formula	system	theory	remark	s-like net spin within the atom's PAW radius [electrons]	p-projected spin density integrated over the atomic PAW sphere [electrons]	net spin of d character in the atom's projector augmented-wave sphere [electrons]
amorphous Ga2O3	Ga atom (neighbours O at 1.83, 1.85, 1.85 and 1.88 Å; nearest metal Ga at 2.82 Å; 5.21 Å from the defect) at an O vacancy holding one H (charge 0; as H on metal; the missing O was bonded to 3 Ga; nearest metals Ga at 1.8 Å, Ga at 2.3 Å, Ga at 2.8 Å, Ga at 3.1 Å and Ga at 3.6 Å)	LAK on r²SCAN geometries	a learned potential made the glass; this form is never the stable one in HSE06	0.001	-0.001	0.003